1. HfTiMoNi in P4mm, (110) surface, 4.5 Å film: HSE06 calculated VBM–CBM gap 0.00 eV
2. CaZn2AlSi, (100)-oriented film, about 12 Å thick ({100} on the underlying tetragonal axes), with Li for the outermost Ca: HSEsol+SOC calculated VBM–CBM gap 0.00 eV